MnCoAs (P-62m) by r2SCAN+rVV10 (remark: the magnetic order is undecided) → magnetization M 1.42 μB per atom
MnGeF8 (Imm2) by r2SCAN+U → magnetization M 0.00 μB per atom
K3AgTe2 (R-3c) by r2SCAN → magnetization M 0.00 μB per atom
MnFePt2 (P4/mmm) by r2SCAN+rVV10 → magnetization M 0.00 μB per atom
B3O4F (Pnma) by r2SCAN → magnetization M 0.00 μB per atom
MnFe3 (P4/mmm) by r2SCAN → magnetization M 0.00 μB per atom
ScCoBe4 (Cmmm) by r2SCAN → magnetization M 0.14 μB per atom
YScF6 (Fm-3m) by r2SCAN+U → magnetization M 0.00 μB per atom
Mn3CrS4 (Pm) by r2SCAN+rVV10 → magnetization M 0.12 μB per atom
RbCu3As3 (Pm-3n) by r2SCAN+rVV10 → magnetization M 0.00 μB per atom
Ca2TiSnO6 (P21/c) by r2SCANh → magnetization M 0.00 μB per atom
silver(II) fluoride (C2/c) by r2SCAN → magnetization M 0.00 μB per atom
copper aluminum diselenide (Pna21) by r2SCAN → magnetization M 0.00 μB per atom
Ba2LuGaO5 (Cmcm) by HSE06 → magnetization M 0.00 μB per atom
RbZn4As3 (R-3m) by r2SCAN+rVV10 → magnetization M 0.00 μB per atom
KV2O3 (Cm) by r2SCAN+U → magnetization M 0.00 μB per atom
Mo6Ir (R-3) by r2SCAN → magnetization M 0.00 μB per atom
tetraphosphorus hexasulfide (P21/m) by r2SCAN+rVV10 → magnetization M 0.00 μB per atom
TaNb3 (Pm-3n) by r2SCAN → magnetization M 0.00 μB per atom
thulium(III) sulfide (P6322) by r2SCAN (remark: 4f moments left out) → magnetization M 0.00 μB per atom
BaSrF4 (Pmn21) by r2SCAN → magnetization M 0.00 μB per atom
Na7Cu2Cl11 (P-1) by r2SCAN → magnetization M 0.00 μB per atom
half-Heusler TiPdSb by PBE → magnetization M 0.27 μB per atom
NdIrSi (P213) by PBE (remark: 4f moments left out) → magnetization M 0.00 μB per atom
ZrMn4P2 (P4/nmm) by r2SCAN → magnetization M 0.00 μB per atom
ScAlCO (P63mc) by r2SCAN+rVV10 → magnetization M 0.00 μB per atom
IrBi2 (Pnnm) by PBEsol → magnetization M 0.00 μB per atom
USbS (I4/mmm) by r2SCAN+rVV10 (remark: the magnetic order is undecided) → magnetization M 0.94 μB per atom
silicon carbide (Cmc21) by r2SCAN → magnetization M 0.00 μB per atom
Ba2WMoO6 (I4/mmm) by r2SCAN+U (remark: the magnetic order is undecided) → magnetization M 0.00 μB per atom
Cs2PdSb2 (Cmcm) by r2SCAN+rVV10 → magnetization M 0.00 μB per atom
TlMgBr3 (R-3) by r2SCAN+rVV10 → magnetization M 0.00 μB per atom